First-principles data

1. aqueous [Co(C2H3N3)2(H2O)4]²⁺, octahedral, quartet, ligand bound by 2 ring N, protonated at ring N ×2; ligand, in any protonation state: 1,2,4-triazole: ωB97M-V/SMD//B3LYP-D4 with no outer waters IAO charge on Co 1.41 e, mean intrinsic atomic orbital charge per 1,2,4-triazole ligand 0.15 e, mean IAO partial charge on the H₂O ligands 0.07 e, IAO partial charge of the most positively charged hydrogen atom 0.434 e, net spin population (α − β) on Co 2.78
2. [Co(C₅H₈NO₂)(H₂O)₄]⁺(aq), octahedral, quartet, ligand bound by 1 amine N and 1 carboxyl O; ligand, in any protonation state: L-prolinate: ωB97M-V/SMD//B3LYP-D4 with no outer waters IAO charge on Co 1.40 e, intrinsic atomic orbital charge on the L-prolinate ligand -0.74 e, mean IAO partial charge on the H₂O ligands 0.08 e, IAO partial charge of the most positively charged hydrogen atom 0.433 e, net spin population (α − β) on Co 2.78